Computed values

In4SiGe3O14 in R-3m by r²SCAN -> unit cell dimension a 6.859 Å, c-axis lattice parameter 16.61 Å, calculated density 6.842 g/cm3, mean nearest-neighbour distance 1.912 Å
BaGa₂Pd₂Y in P3̄m1 by r²SCAN -> unit cell dimension a 4.519 Å, c-axis lattice parameter 7.969 Å, calculated density 6.816 g/cm3, mean nearest-neighbour distance 2.836 Å
Ba2AuIn3 in Cm, +1.5% biaxial strain in the (001) plane by r²SCAN -> unit cell dimension a 12.09 Å, unit cell dimension b 5.142 Å, c-axis lattice parameter 8.427 Å, calculated density 7.130 g/cm3, mean nearest-neighbour distance 3.147 Å, shortest In nearest-neighbour distance 2.922 Å
GeRuSi in P6̄2m by PBEsol -> unit cell dimension a 6.685 Å, c-axis lattice parameter 3.351 Å, calculated density 7.750 g/cm3, mean nearest-neighbour distance 2.483 Å